HSE06 (relaxed in HSE06) + transition-state theory with r2SCAN prefactors gives O-vacancy defect in a-InGaZnO4 cooled at 3 K ps⁻¹ (sample #3, 168 atoms) (remark: a learned potential made the glass; not checked against measurements) an Arrhenius activation energy of the defect diffusivity (q = +2, 100–400 °C) of 1.31 eV and a log10 of the diffusion pre-exponential factor D0 in cm²/s, charge state +2, 100 to 400 °C of -1.2.